Simulation summary

Compound & Symmetry & System & Method & Remark & Result \\
\hline
Pt2Cu & Pnma & (001) surface, 8.1 Å film & HISS+SOC & - & near-Fermi-level density of states (DOS, window half-width ≈ 0.2 eV) 0.530 states/eV per atom \\
orthorhombic SrCaZnAs$_{2}$ & Cmc2$_{1}$ & (110)-oriented surface, t$_{film}$ = 8.2 Å & HSE & - & calculated minimum direct energy gap 1.597 eV \\
delta-AuSn & P63/mmc & Cr substituting for Au, 1 in 16 & r²SCAN & - & spin polarization around the Fermi energy -4.45 %; maximum local spin moment 3.780 Bohr magnetons \\
kesterite-type Ag$_{2}$ZnGeSe$_{4}$ & - & Sn atom occupying a Ge lattice site (SnGe), site fraction 1/5 & HSE & - & calculated max. energy gap near E$_{F}$ 1.201 eV; calculated E$_{LUMO}$ − E$_{HOMO}$ 1.201 eV \\
elpasolite Rb$_{2}$NaNiF$_{6}$ & - & (110)-oriented surface, t$_{film}$ = 5.9 Å & HSEsol & doubtful: this k-mesh is coarse for a metal & E$_{vac}$ − E$_{CBM}$ 4.56 eV \\
trigonal CoNiCu$_{4}$ & P3m1 & (11$\bar{2}$0)-oriented surface, t$_{film}$ = 3.7 Å & HSE & - & calculated E$_{g}$ 0.00 eV \\
trigonal Al$_{4}$PAs$_{3}$ & P3m1 & Si atom occupying an As lattice site (SiAs) (site 2 of 3), site fraction 1/12 & r²SCAN & doubtful: the moment doesn't fit the electron count, so bands are partly filled on this k-mesh & calculated max. energy gap near E$_{F}$ 1.541 eV; calculated E$_{LUMO}$ − E$_{HOMO}$ 0.000 eV \\
orthorhombic TiMo$_{6}$ & Fmmm & (100)-oriented surface, t$_{film}$ = 7.8 Å & HSE & doubtful: it includes the strain energy of another functional's geometry & surface energy σ 3.42 J/m^2 \\